First-principles data

We ran r2SCAN meta-GGA on Na2YBiTe4 [P2/m] (remark: doubtful) and found that its m_e* is 0.22 mₑ. When Cd2Zn4SeS5 [P1] is calculated with DFT-LDA, the m_e* is 0.12 mₑ. When CdAl2SeTe3 [P1] is calculated with r2SCAN+D4, the m_e* is 0.21 mₑ. When MgCaTe2 [P4/mmm] is calculated with r2SCAN meta-GGA, the m_e* is 0.23 mₑ. When ordered AlTe0.5Se0.5 [P-6m2] is calculated with rVV10 (remark: doubtful), the m_e* is 0.16 mₑ. We ran r2SCAN meta-GGA on RbBeAs [P-6m2] and found that its m_e* is 0.28 mₑ. When NaB2NbO6 [R-3] is calculated with N12 (remark: doubtful), the m_e* is 1.38 mₑ. When Sn3S3Se2Te [R3] is calculated with SCAN+rVV10, the m_e* is 0.34 mₑ. We ran TM on MgPb2Sn2Te5 [Imm2] (remark: doubtful: the gap is so narrow that the bands may be inverted) and found that its m_e* is 0.22 mₑ. When ordered TiPtGe0.5Si0.5 [R3m] is calculated with r2SCAN meta-GGA, the m_e* is 0.57 mₑ. When RbBaAs [P63/mmc] is calculated with DFT-LDA, the m_e* is 0.14 mₑ. When Lu2InF7 [Cmmm] is calculated with DFT (PBEsol), the m_e* is 0.95 mₑ. We ran r2SCAN meta-GGA on Ca6SnO8 [Fm-3m] and found that its m_e* is 0.41 mₑ. We ran DFT (PBEsol) on LiAgPbSnS2Se2 [P1] (remark: doubtful) and found that its m_e* is 0.55 mₑ. When SrMg4S3O2 [Cm] is calculated with DFT (PBEsol), the m_e* is 0.28 mₑ. We ran DFT-LDA on BaCa4O5 [C2/m] and found that its m_e* is 0.53 mₑ.